Task: estimate the DFT (PBE) result for the (100) surface of HfTiO4 (C2) (4.8 Å film).
Answer: valence band maximum below the vacuum level 7.95 eV

Q: What does DFT (PBE) give for an ultrathin sheet of In2GaSe3?
A: The electron affinity χ is 4.18 eV.

Task: estimate the PBE+D3(BJ) result for an ultrathin sheet of SnSSe (P6_3mc, hexagonal) (layer count 1).
Answer: cleavage energy 0.35 J m⁻²

Task: estimate the DFT (PBEsol) result for HfSi2N4 (Pm, monoclinic).
Answer: mean separation ⟨d⟩ between hafnium and its 4 closest neighbors 2.000 angstrom

Q: What does WC give for an ultrathin sheet of Ge2SiH (outermost H replaced by Br)?
A: The electron affinity χ is 4.77 eV.

Q: What does SCAN give for an ultrathin sheet of ordered MoS1.5Se0.5 (Pm, monoclinic) (4 ML) (remark: doubtful)?
A: The valence band maximum below the vacuum level is 5.96 eV.

Task: estimate the DFT (PBE) result for a neutral S vacancy (site 5 of 8) in Al4GeSiS10 (Pmn21) (32-atom cell, from the pure elements).
Answer: formation energy E_f 2.87 eV

Experimentally, undoped Se (P3121) has a band gap of 1.74 eV.
Q: What does hybrid DFT (HSE06) give for neutral interstitial O in Se (P3_121, trigonal) (27-atom host supercell)?
A: The calculated widest gap in the density of states around E_F is 1.119 eV and the calculated ε(lowest unoccupied) − ε(highest occupied) is 1.119 eV.

Q: What does vdW-DF-C09 give for Al2BN3 (Amm2, orthorhombic) (remark: doubtful: it includes the strain energy of another functional's geometry)?
A: The excess enthalpy over a mechanical mixture of P-6m2 BN and P-6m2 AlN is 120.8 meV per atom.

Q: What does MS2 give for the (001) surface of B31 MnP (slab thickness = 8.8 Å)?
A: The electronic density of states near the Fermi level (within about 0.2 eV) is 0.457 states/eV per atom, the spin polarisation near the Fermi level is -15.70 % and the maximum local spin moment is 2.374 μ_B.

Q: What does SevenNet-0 (machine-learned potential) give for SnGeSi2O8 (P1)?
A: The G_Hill is 21.44 GPa, the E_VRH is 38.94 GPa, the maximum zone-centre phonon frequency ω_max of the modelled cell is 1126 cm-1, the Poisson's ratio (Voigt–Reuss–Hill average) is -0.092, the aggregate compressional wave velocity V_P is 3.546 km/s and the transverse wave speed c_T in a polycrystalline solid is 2.611 km/s.

Task: estimate the GFN1-xTB (tight binding) result for zinc-blende SiGe (F-43m).
Answer: V/N 23.1 Å³ per atom